With HSEsol+SOC, we obtain for the (11-20) surface of LaTaSi3 in P63/mmc (12.4 Å film) a work function of 4.46 eV.

With r2SCAN meta-GGA, we obtain for the (110) surface of CoPd3 in P4/mmm (slab thickness = 7.6 Å) a work function of 4.83 eV.

With DFT (PBEsol), we obtain for the (10-10) surface of Y6AlSb2 in P-62m (slab thickness = 21.2 Å) a work function of 3.13 eV.

Calculations on the (11-20) surface of Sc4Ru2PdGa in R-3m (slab thickness = 11.4 Å) with vdW-DF3-opt1 yield a work function of 3.99 eV.

Calculations on the (110) surface of YInBi2 in P4/mmm (5.9 Å film) with DFT (PBEsol) yield a work function of 3.99 eV.

With GAM, we obtain for a (001)-oriented film of NiPt (approximately 8 Å thick, with Fe on the outermost Ni sites) a work function of 4.83 eV.

Calculations on the (10-10) surface of HfNi3Zn2 in P-3m1 (7.2 Å film) with HSE06 hybrid DFT yield a work function of 3.90 eV.

Calculations on the (100) surface of BaAu2SnSb in I-4m2 (4.7 Å film) with MGGAC yield a work function of 3.59 eV.